Computed values

Ga$_5$Pd [I4/mcm] / r2SCAN / percent change of axes for 1 percent of volume (a): 0.42 / percent change of axes for 1 percent of volume (c): 0.16
Ca$_4$SbAsO [I4mm] / r2SCAN / percent change of axes for 1 percent of volume (a): 0.29 / percent change of axes for 1 percent of volume (c): 0.42